DFT results

With MACE-MPA-0 (machine-learned potential), we obtain for Ta substituting for Hf (site 2 of 4) in Hf9TiIn2 [P4/mmm] (1 in 18) an energy of substitution of 0.43 eV.